Computed values

Within r²SCAN, Ca2NiSe (calcium nickel selenide) (Cmcm) is found to have a solar absorptance α_s (flat surface) of 66 % and a daylight transmittance at a film thickness of 200 nm of 0.0 %.